Computed values

* trigonal Ba$_{3}$HgMn$_{2}$O$_{24}$S$_{6}$ (P312, trigonal), (10-11) slab: r2SCAN+U (remark: may be polar) surface energy σ 0.52 J/m2
* orthorhombic CuGaO$_{2}$ (Pna2$_{1}$, orthorhombic): r2SCAN+rVV10 G 34 GPa, Young's modulus E 93 GPa
* rhombohedral B$_{2}$O$_{4}$Zn (R-3, rhombohedral): HSE06 hybrid DFT calculated electronic band gap 7.05 eV
* tetragonal MoO$_{5}$Tl$_{4}$ (I-4, tetragonal), (101) slab: r2SCAN meta-GGA surface energy σ 0.22 J/m2
* tetragonal S$_{8}$Zr$_{21}$ (I4/m, tetragonal), (210) slab: r2SCAN meta-GGA surface energy σ 1.63 J/m2
* orthorhombic O$_{7}$STe$_{2}$ (Pmn2$_{1}$, orthorhombic): r2SCAN+rVV10 crystallographic density D$_{x}$ 4.65 g/cc, decomposition energy (negative if stable) -45 meV per atom, cohesive energy of the solid 4.07 eV per atom [measured: density = 4.61 g/cm³ (calculated from X-ray cell)]
* RbZr8Cl8 (R-3m): r2SCAN+rVV10 crystallographic density D$_{x}$ 4.10 g/cc, decomposition energy (negative if stable) 43 meV per atom, cohesive energy of the solid 5.01 eV per atom, D(E$_{F}$) 0.40 per eV per atom
* tetragonal AlInP$_{4}$Tl$_{2}$ (I-4, tetragonal): r2SCAN meta-GGA bulk elastic modulus 66 GPa
* monoclinic HfS$_{4}$V (P2/m, monoclinic): r2SCAN+rVV10 crystallographic density D$_{x}$ 4.96 g/cc, decomposition energy (negative if stable) 84 meV per atom, cohesive energy of the solid 5.35 eV per atom, D(E$_{F}$) 0.27 per eV per atom
* antiperovskite PbBa3N (110) surface: r2SCAN meta-GGA work function Φ 1.92 eV
* full-Heusler Fe$_{2}$GaV: HSE06 hybrid DFT calculated electronic band gap 0.00 eV
* triclinic Be$_{15}$Hf$_{16}$HgNiRb$_{2}$Te$_{16}$ (P1, triclinic): r2SCAN+rVV10 bulk elastic modulus 35 GPa
* PbBi2O4 (C2): vdW-DF-cx total magnetic moment per atom 0.00 μB/atom
* weberite-type O$_{7}$TaY$_{3}$ (C222$_{1}$, orthorhombic): r2SCANh ΔH$_{f}$ -3.74 eV per atom
* cubic KMn$_{2}$O$_{12}$P$_{3}$ (P2$_{1}$3, cubic): r2SCAN+U bulk elastic modulus 112 GPa
* monoclinic Cu$_{3}$Ir$_{4}$Sb$_{4}$Sc$_{3}$Sn$_{3}$Zr$_{4}$ (C2, monoclinic), (20-1) slab: r2SCAN meta-GGA surface energy σ 1.63 J/m2